DFT results

Compound  Symmetry  Case  Functional  Remark  Result  measured
BaN6  No. 70  -  r²SCAN+D3(BJ)  -  low-frequency dielectric constant 6.3  BaN6 (P21/m): static permittivity 7.7
BaGa2N4Si  No. 121  -  PET-MAD-S 1.6 (machine-learned potential)  -  heat of formation -0.67 eV/atom  -
CsKH2Br4  I422  -  HSE  -  frequency of the lowest Γ-point optical mode (negative values denote imaginary frequencies) 18.56 cm^-1  -
Al3As2Sb  No. 119  -  r²SCAN  doubtful  effective mass of electrons 0.34 mₑ  -
SiCl3  R-3  at 8 GPa  HSE06+D3  -  a 5.633 Å; lattice parameter c 18.52 Å; mass per unit volume 2.631 g/cc; ⟨dNN⟩ 2.003 Å; smallest first-neighbour distance of silicon 2.003 Å; longest Si–X distance (X = first-shell neighbor) 2.003 Å  -
BaIrO6Pd  No. 149  -  GGA-PBEsol  -  spin polarisation of the electronic states near the Fermi level 2.52 %; Hill shear modulus 33.55 GPa; aggregate Young's modulus Y (VRH) 89.88 GPa; stiffness matrix element C11 173.2 GPa; stiffness matrix element C12 97.25 GPa; stiffness matrix element C13 63.52 GPa  -
CoHg2Ni  No. 123  -  HSE  not the ground state; doubtful  heat of formation 0.10 eV/atom  -
Mg3BeP2N6  P1  -  r²SCAN  -  mass per unit volume 3.158 g/cc; ⟨dNN⟩ 1.737 Å; a 4.707 Å; cell length b 5.398 Å; lattice parameter c 5.429 Å; Mg–neighbour distance averaged over the 4 closest atoms 2.080 Å  -
At3CsRb2  No. 164  (0001) in-plane biaxial strain of -0.5%  r²SCAN  without LO-TO splitting  highest-frequency Γ mode without LO–TO splitting 81 cm^-1  -
BeCu2GeSSe3  No. 8  -  r²SCAN  -  highest Γ-point phonon frequency of the simulation cell 512.8 cm^-1; mixing enthalpy with respect to I-42m BeCu2GeS4 and I-42m BeCu2GeSe4 4.059 meV/atom  -
As4Ga2SnZn  No. 121  -  GGA-PBEsol  doubtful  κL (⊥ c, 300 K) 18.97 W m⁻¹ K⁻¹  -
AlZn  No. 141  -  GGA-PBEsol  -  basal-plane ρλ 5.789 10⁻¹⁶ Ω m²; c-axis resistivity–mean free path product 6.499 10⁻¹⁶ Ω m²  -
Cl6Cu2Ra  No. 71  -  GGA-PBEsol  without LO-TO splitting  highest-frequency Γ mode without LO–TO splitting 370 cm^-1  -
Ti3Cd  P63/mmc  -  r²SCAN  doubtful  bulk resistivity at room temperature 121.4 uOhm cm  -
alpha-cristobalite SiO2  P41212  +3% uniaxial strain along [001]  non-SCC DFTB (tight binding)  -  E_strain 1.449 meV/atom; uniaxial tensile stress (negative in compression) 1.161 GPa  -
NiAs-type CuSn  -  (10-10) in-plane biaxial strain of +1.2%  LAK  -  electronic density of states near the Fermi level (within about 0.2 eV) 0.314 states/eV per atom; Fermi-surface average of vF 11.76 10⁵ m/s  -
S5Sn2TeW  No. 156  -  r²SCAN+D3(BJ)  -  electronic density of states near the Fermi level (within about 0.2 eV) 0.179 states/eV per atom  -
ordered MoSn1.5Ge0.5  No. 42  -  HSE  -  theoretical bandgap energy 0.00 eV  -
NiAs-type AlP  No. 194  -  OFR2  -  theoretical bandgap energy 0.00 eV  AlP (zincblende, F-43m): band gap 2.43 eV (300 K, indirect)
CaLaSi4  No. 191  -  PET-OMat-S (machine-learned potential)  -  heat of formation -0.46 eV/atom  -
Ge2Sc  No. 69  -  r²SCAN  -  theoretical bandgap energy 0.00 eV  Ge2Sc (ZrSi2 type): band gap 0 eV (a metal, no gap)
Ca2In2S5  No. 164  -  r²SCAN+D3(BJ)  -  directional harmonic mean hole mass ⟨1/mh*⟩⁻¹ 0.744 mₑ  -
Pt2Sc3Sn3  No. 189  -  GGA-PBEsol  -  heat of formation -0.96 eV/atom  -
AsCaMgN3  No. 4  -  GGA-PBEsol  -  bulk elastic modulus 122 GPa  -